According to HSE06, the Mg–N complex (Mg$_{\mathrm{In}}$–N$_{\mathrm{O}}$) in bixbyite In$_2$O$_3$ (Ia-3, cubic) (charge +1, spin 1/2, on the In site with 6 O at a mean 2.19 Å, about C1 symmetry, nucleus: In with 5 O at 2.08 to 2.20 Å, 3.06 Å from the atom with the most spin) (remark: the isotropic part lacks core polarization) has an indium-115 isotropic HFC constant of -22.3 MHz and a b(¹¹⁵In) (A∥ = a + 2b) of 1.34 MHz.